Calculated properties

V6Cr5Al in #71; SOGGA; density of states within about 0.4 eV of the Fermi level 0.943 states/eV per atom
LiBa2PtO6 in #123, P4/mmm ordering, 67% unlike pairs; PBEsol; density of states within about 0.4 eV of the Fermi level 0.932 states/eV per atom; energy relative to the Fm-3m order 151.0 meV/atom
Ga3Al3N4P2 in #156, uniaxial strain ε = -3% along [11-20]; BEEF-vdW; density of states within about 0.4 eV of the Fermi level 0.064 states/eV per atom
Ti6Cr5Al in #71; PBEsol; density of states within about 0.4 eV of the Fermi level 1.382 states/eV per atom; spin polarisation near the Fermi level -16.50 %; largest spin moment on one atom 0.830 μB
Cd5S2Se2Te in #1, Cm ordering, 47% unlike pairs; r²SCAN (remark: doubtful: this method may have relaxed the cell to another structure than the given one); density of states within about 0.4 eV of the Fermi level 0.095 states/eV per atom; energy relative to the C2/m order 0.138 meV/atom
Au2Sn3Pb in #115; r²SCAN (remark: doubtful: the k-mesh, or the interpolation on it, may be too coarse); density of states within about 0.4 eV of the Fermi level 0.540 states/eV per atom
Ca2Ag8BiSb in #115, +6.75% shear, axes [100] and [001]; r²SCAN; density of states within about 0.4 eV of the Fermi level 0.333 states/eV per atom; energy relative to the unstrained cell 8.370 meV/atom; shear stress 1.796 GPa
NbSTe in #216; r²SCAN; density of states within about 0.4 eV of the Fermi level 0.692 states/eV per atom
Sb3Ga3N5As in #156, external pressure of 3 GPa; SCAN+rVV10; density of states within about 0.4 eV of the Fermi level 0.217 states/eV per atom
Fe5CoAl2 in #55; LDA (VWN); density of states within about 0.4 eV of the Fermi level 0.847 states/eV per atom; spin polarisation near the Fermi level -39.49 %; largest spin moment on one atom 2.511 μB
ZrAgSn in #62; PBEsol; density of states within about 0.4 eV of the Fermi level 0.425 states/eV per atom
Pb4Si3 in #160; SCAN; density of states within about 0.4 eV of the Fermi level 0.287 states/eV per atom
CdSnAsP in C2; SG4; density of states within about 0.4 eV of the Fermi level 0.099 states/eV per atom
Ga3B2SbN3As3 in #157; LAK; density of states within about 0.4 eV of the Fermi level 0.200 states/eV per atom
Cr4Ge2CN in #164, AFM, alternating (11-20) planes; PBEsol; density of states within about 0.4 eV of the Fermi level 0.874 states/eV per atom; largest spin moment on one atom 1.072 μB; energy relative to the ferromagnetic start -7.65 meV per Cr atom
Cr2Cu4Al5In3 in #5; v2-sregTM; density of states within about 0.4 eV of the Fermi level 0.401 states/eV per atom; spin polarisation near the Fermi level -19.87 %; largest spin moment on one atom 2.912 μB
copper thiochromite in #141, (001) in-plane biaxial strain of +2%, no out-of-plane cell relaxation; PBEsol; density of states within about 0.4 eV of the Fermi level 0.449 states/eV per atom; spin polarisation near the Fermi level 80.27 %; largest spin moment on one atom 2.676 μB; mean in-plane stress, positive in tension 4.312 GPa
As10Te3 in #166, external pressure of 6 GPa; r2SCAN+D4 (remark: doubtful); density of states within about 0.4 eV of the Fermi level 0.223 states/eV per atom
CrHfCN in Fdd2; HSE12s; density of states within about 0.4 eV of the Fermi level 0.088 states/eV per atom; spin polarisation near the Fermi level 33.07 %; largest spin moment on one atom 2.684 μB
TaTi2Si3C6 in P3m1; r²SCAN; density of states within about 0.4 eV of the Fermi level 0.239 states/eV per atom
RbV2S2O in P4/mmm; r²SCAN; density of states within about 0.4 eV of the Fermi level 0.298 states/eV per atom; shear modulus (Hill average) 39.53 GPa; Young's modulus (Hill average) 97.25 GPa; largest spin moment on one atom 1.722 μB; Poisson's ratio (Hill average) 0.230; longitudinal speed of sound in a polycrystal 5.356 km/s
K2ZrTaN6 in #123, P4/mmm ordering, 67% unlike pairs; rMS-RPBEl; density of states within about 0.4 eV of the Fermi level 1.004 states/eV per atom
dichromium carbide in #70, biaxial ε_∥ = -3%, (001) plane; r²SCAN; density of states within about 0.4 eV of the Fermi level 0.696 states/eV per atom; mean in-plane stress, positive in tension -22.22 GPa
indium monoarsenide in #63; r²SCAN; density of states within about 0.4 eV of the Fermi level 0.361 states/eV per atom